First-principles data

At the DFT-PBE level, trigonal ordered In₀.₅Ga₀.₅Sb in P3m1 shows a density of 5.343 g/cm³, a mean distance to the nearest neighbour of 2.745 Å, a lattice constant a of 4.532 Å, a lattice constant c of 7.480 Å and a mean distance from the Sb site to its 4 nearest neighbours of 2.786 Å. At the DFT (LDA) level, In2AlP3 in P3m1 (on the lattice of In2AlAs3) shows a calculated smallest direct gap of 0.629 eV.